Computed values

r2SCAN + T-matrix and Boltzmann transport gives a Zr-on-C substitution in 3C-SiC (charge state +2, off-site Zr (interstitial–vacancy-like), free-carrier scattering neglected, defect concentration 1×10²⁰ cm⁻³) (remark: this method missed its lab check on dopants that give free carriers; the defect's scattering is probably a little low; may not be converged in the phonon mesh) a reduction of the lattice thermal conductivity at 300 K of 69 % and an added thermal resistivity at 300 K of 4.4 m K/kW.